Computed values

| Compound | Space group | Functional | Result |
|---|---|---|---|
| CeHf2MoO8 | Cmmm | r²SCAN+U shifted to the HSE06 gap | refractive index n_a at 589 nm 2.53; refractive index at 589 nm for light polarized along b 2.38; index of refraction for c-polarized light (589 nm) 4.93 |
| triclinic Cr2FePbF8 | P-1, No. 2 | r²SCAN+U shifted to the HSE06 gap | zero-frequency electronic refractive index 1.66; ε_inf 2.77; n(589 nm) 1.70; long-wavelength Δn 0.029; 589 nm birefringence 0.048; Abbe no. 26 |
| monoclinic AlBiS3 | P2_1/c, No. 14 | r²SCAN+rVV10 | effective mass of electrons along the crystallographic b axis 0.94 m0; effective mass of electrons normal to the (100) plane 1.1 m0; conduction-band effective mass along c 2.0 m0 |
| monoclinic AgCa2Sb2 | C2/m, No. 12 | r²SCAN+rVV10 | theoretical energy gap 0.00 eV |